crystal, symmetry, system, functional, remark, energy of substitution [eV]
gamma-Ti3O5, #15, "Hf on the Ti site (HfTi) (site 2 of 2), substitution level 1/12", DFT (r2SCAN), doubtful, -0.55
Al7P5As2, #8, "In on the Al site (InAl) (site 6 of 7), substitution level 1/21", DFT (r2SCAN), -, 0.77